First-principles data

NbCo4Ag (F-43m) was studied in PET-OMat-S (machine-learned potential), where its formation enthalpy equals 0.02 eV atom⁻¹. Within DFT (PBEsol), Ba2La4Sb3O2 (I4/mmm) is found to have a formation enthalpy of -1.79 eV atom⁻¹. LaAuO (R-3m) was studied in HSE06 hybrid DFT, where its formation enthalpy equals -2.19 eV atom⁻¹. Within DFT (PBEsol), BaAg2 (P6/mmm) is found to have a formation enthalpy of -0.24 eV atom⁻¹. MgSn2As2 (R-3m) was studied in rVV10, where its formation enthalpy equals -0.22 eV atom⁻¹. Within DFT (PBEsol), BaPb2 (Pnma) is found to have a formation enthalpy of -0.49 eV atom⁻¹. PdPtOCl2 (C2/c) was studied in HSE06 hybrid DFT, where its formation enthalpy equals -0.56 eV atom⁻¹. Rh4Co5 (I4/mmm) was studied in DFT (PBEsol), where its formation enthalpy equals 0.07 eV atom⁻¹.